Formula; Symmetry; Theory; Energy of formation [eV per atom]
Li5Ni6Cu9; R-3m; r2SCAN; 0.1